First-principles data

* tetragonal Ta4N5 in I4/m, interstitial H (H_{i}) diffusion, highest saddle point on the [001] migration path, H adjacent to 1 N: r2SCAN shortest H-N distance 1.12 Å, distance of H from the nearest ideal N site 0.92 Å, length of H's hop 2.43 Å